First-principles data

With PBEsol, we obtain for Al5 As1 N2 P2 (space group R3m, #160) a cell parameter a of 3.569 Å, a c-axis lattice parameter of 44.87 Å, a ρ of 3.016 g/cm3, a ⟨dNN⟩ of 2.117 Å and a closest atom–atom distance of 1.884 Å.